formula; symmetry; case; functional; remark; result
Ni2Si; #62; Ca substitutional on Ni, lowest-energy inequivalent site; r2SCAN; not checked against measurements; dissolution energy of Ca with elemental bulk Ca and Ni as reference states 2.79 eV
Au; #225; substitutional Na atom; PBEsol on r²SCAN geometries; not checked against measurements; solution energy of Na relative to bulk Na -0.58 eV
Mo3Al; Pm-3n; Ti on Mo's site; RPBE on r²SCAN geometries; not checked against measurements; dissolution energy of Ti with elemental bulk Ti and Mo as reference states -0.36 eV
interstitial Cr in amorphous InGaZnO4; -; charge state +3, EF at midgap, averaged over the lowest-energy site of each cell; r2SCAN; "not checked against measurements; a learned potential made the glass"; "solution energy relative to bulk Cr -4.22 eV; E_sol vs. isolated Cr atom -7.71 eV"
Ti2AlN; P63/mmc; Ge on Al's site; PBEsol on r²SCAN geometries; not checked against measurements; dissolution energy of Ge with elemental bulk Ge and Al as reference states -0.36 eV
Ni3Si; #221; Co substitutional on Si, rich limits from the elemental reference phases or the onset of spontaneous vacancy formation, neglecting secondary compound phases; PBEsol on r²SCAN geometries; not checked against measurements; "heat of solution of bulk cobalt at the Ni-rich limit 0.65 eV; heat of solution of bulk cobalt at the Si-rich limit 2.77 eV"
interstitial Mg in amorphous HfO2; -; charge state +2, EF at midgap, averaged over the lowest-energy site of each cell; r2SCAN; "not checked against measurements; a learned potential made the glass; the glass settled further in some cells"; "solution energy relative to bulk Mg -2.80 eV; E_sol vs. isolated Mg atom -4.51 eV"
interstitial Ni in amorphous Zr2Al2O7; -; charge state +1, EF at midgap, averaged over the lowest-energy site of each cell; r2SCAN; "not checked against measurements; a learned potential made the glass"; "solution energy relative to bulk Ni 1.04 eV; E_sol vs. isolated Ni atom -3.55 eV"
NTi2; #136; Cd substitutional on N; RPBE on r²SCAN geometries; not checked against measurements; E_sol(Cd) vs. bulk Cd and N2 8.96 eV
extra Rh atom in ordinary-density amorphous SiO2 built by bond switching; -; charge state +2, EF at midgap, averaged over the lowest-energy site of each cell; r2SCAN; "not checked against measurements; the glass is a bond-switching model"; "solution energy relative to bulk Rh 6.06 eV; E_sol vs. isolated Rh atom 0.65 eV"
Al; Fm-3m; interstitial Ar, most stable site, Ar takes a site of Al and pushes that atom out, Ar next to 15 Al, host Al displaced off the lattice sites, Ar taken from Ar gas; RPBE on rescaled r²SCAN geometries; "not checked against measurements; the small cell strains the interstitial, raising its energy"; "solution energy without ZPE correction 7.62 eV; energy of dissolution (r2SCAN ZPVE included) 7.65 eV"
Zr; #194; substitutional Li atom; PBEsol on r²SCAN geometries; not checked against measurements; solution energy of Li relative to bulk Li 0.68 eV
RhSi; #62; Ni substitutional on Si, rich limits from the elemental reference phases or the onset of spontaneous vacancy formation, neglecting secondary compound phases; PBEsol on r²SCAN geometries; not checked against measurements; "heat of solution of bulk nickel at the Rh-rich limit 1.13 eV; heat of solution of bulk nickel at the Si-rich limit 2.90 eV"
AlCTi2; #194; Ca substitutional on Al; RPBE on r²SCAN geometries; not checked against measurements; dissolution energy of Ca with elemental bulk Ca and Al as reference states 2.34 eV
RuSi; #221; Cd substitutional on Si; optB86b-vdW on r²SCAN geometries; "not checked against measurements; may not be converged with the cell's size"; dissolution energy of Cd with elemental bulk Cd and Si as reference states 1.97 eV
an extra Au atom in amorphous HfO2; -; charge +2, Fermi level at mid-gap, mean over cells' lowest sites; r²SCAN+rVV10 on r²SCAN geometries; "not checked against measurements; a learned potential made the glass; the glass settled further in some cells"; "solution energy relative to bulk Au 3.61 eV; E_sol vs. isolated Au atom -0.21 eV"
an extra Ni atom in hydrogenated amorphous silicon carbide (SiC:H) with 42% H; -; charge +2, Fermi level at mid-gap, mean over cells' lowest sites; r2SCAN; "not checked against measurements; the glass is a bond-switching model"; "solution energy relative to bulk Ni 3.90 eV; E_sol vs. isolated Ni atom -0.69 eV"
B2Ta; #191; Si substitutional on B; optB86b-vdW on r²SCAN geometries; not checked against measurements; dissolution energy of Si with elemental bulk Si and B as reference states 3.61 eV
MoP; #187; one Cl atom captured by the P monovacancy, 6 Mo and 2 P around Cl, counting P vacancy formation relative to pure P, Cl supplied by HCl with loss of H2; r2SCAN; not checked against measurements; "solution energy without ZPE correction 4.01 eV; ZPE-corrected solution energy 4.02 eV"
AlOs; #221; W substitutional on Os, rich limits from the elemental reference phases or the onset of spontaneous vacancy formation, neglecting secondary compound phases; r2SCAN; "not checked against measurements; may not be converged with the cell's size"; "heat of solution of bulk tungsten at the Os-rich limit 1.18 eV; heat of solution of bulk tungsten at the Al-rich limit 0.29 eV"
AlIr; #221; Au substitutional on Ir; r2SCAN; "not checked against measurements; the ideal crystal is unstable in this method"; dissolution energy of Au with elemental bulk Au and Ir as reference states 2.36 eV
Pd2Si; #189; Ni substitutional on Si, lowest-energy inequivalent site; r2SCAN; not checked against measurements; dissolution energy of Ni with elemental bulk Ni and Si as reference states 2.01 eV
TaN; P-62m; La on Ta's site, the lowest of the inequivalent sites; optB86b-vdW on r²SCAN geometries; "not checked against measurements; may not be converged with the cell's size"; dissolution energy of La with elemental bulk La and Ta as reference states 1.68 eV
MgAl2O4 in the amorphous state; -; one H2 molecule, energetically preferred site in one glass model, centered 2.46 Å from the nearest atom of the unperturbed network, closest approach H–O at 2.40 Å; PBE0-D3(BJ) on r²SCAN+rVV10 geometries; "not checked against measurements; a learned potential made the glass"; E_sol (vs. free gas, < 0 if bound) 0.12 eV
Al2Au; #225; Li substitutional on Au, rich limits from the elemental reference phases or the onset of spontaneous vacancy formation, neglecting secondary compound phases; RPBE on r²SCAN geometries; not checked against measurements; "heat of solution of bulk lithium at the Au-rich limit 2.22 eV; heat of solution of bulk lithium at the Al-rich limit 0.96 eV"
amorphous ZnSnO3; -; one H2O molecule, at one cell's lowest site, centred 2.42 Å from the nearest atom of the undisturbed glass, closest contact H to O 1.71 Å; r²SCAN+rVV10; "not checked against measurements; a learned potential made the glass; for the intact gas, which may also react with the glass; the energy may include a settling of the glass; a lower site may be missing"; "E_sol (vs. free gas, < 0 if bound) -0.60 eV; zero-point energy (ZPE) contribution to the energy of solution 0.13 eV"
an extra Co atom in amorphous Nb2O5; -; charge +2, Fermi level at mid-gap, mean over cells' lowest sites; DD-PBE0 on r²SCAN geometries; "not checked against measurements; a learned potential made the glass"; E_sol vs. isolated Co atom -6.24 eV
CoSi; #198; one Br atom captured by the Co monovacancy, 7 Si and 6 Co around Br, counting Co vacancy formation relative to pure Co, Br supplied by HBr with loss of H2; r2SCAN; not checked against measurements; "solution energy without ZPE correction 8.80 eV; ZPE-corrected solution energy 8.80 eV"
Si2Ti; #63; interstitial P, energetically most favorable site, P supplied by PH3 precursor, H2 given off; RPBE on rescaled r²SCAN geometries; "not checked against measurements; the lowest interstitial has a host atom off its site, which may take a high barrier to reach; in the undisturbed crystal it would dissolve less, bind to vacancies more strongly and perhaps move faster"; "solution energy without ZPE correction 4.35 eV; energy of dissolution (r2SCAN ZPVE included) 4.18 eV"
bond-switching model of amorphous SiO2 at normal density; -; one HCl molecule, energetically preferred site in one glass model, centered 2.74 Å from the nearest atom of the unperturbed network, closest approach H–O at 1.74 Å; rev-vdW-DF2 on r²SCAN+rVV10 geometries; "not checked against measurements; the glass is a bond-switching model"; E_sol (vs. free gas, < 0 if bound) -0.26 eV
NbB2; P6/mmm; Pd on B's site; r2SCAN; "not checked against measurements; the ideal crystal is unstable in this method"; dissolution energy of Pd with elemental bulk Pd and B as reference states 2.24 eV
Cu; Fm-3m; Sc on Cu's site; RPBE on r²SCAN geometries; not checked against measurements; solution energy of Sc relative to bulk Sc -0.22 eV